Simulation summary

Crystal, Symmetry, Method, Result
fersmite (calcium metaniobate), -, r2SCAN meta-GGA, electron mass (along c) 3.1 m_e; electron mass (along b) 25 m_e
Nb4VO12, P1, r²SCAN+U, electron mass (along c) 2.7 m_e; electron mass (normal to the ac plane) 5.8 m_e; electron mass (at 2° from a) 14 m_e
F6FeZr, Immm, r²SCAN+U, electron mass (along b) 2.0 m_e
Cl6F2Pb, P-1, r²SCAN+rVV10, electron mass (along a) 1.1 m_e; electron mass (at 2° from the normal to the ac plane) 2.0 m_e; electron mass (at 2° from c) 16 m_e
NbOBr2Cl, C2, r²SCAN+rVV10, electron mass (at 3° from the normal to the ab plane) 4.5 m_e; electron mass (at 3° from a) 7.6 m_e; electron mass (along b) 8.1 m_e
Na3PtF7, Cm, r2SCAN meta-GGA, electron mass (along b) 4.2 m_e; electron mass (at 5° from a) 4.8 m_e; electron mass (at 5° from the normal to the ab plane) 7.1 m_e
CuFeLiO4, Imma, r²SCAN+U, electron mass (along b) 1.8 m_e; electron mass (along a) 1.9 m_e; electron mass (along c) 34 m_e
BaCuCm2O5, P4/mbm, r2SCAN meta-GGA, electron mass (in the ab plane) 7.5 m_e; electron mass (along c) 2.2 m_e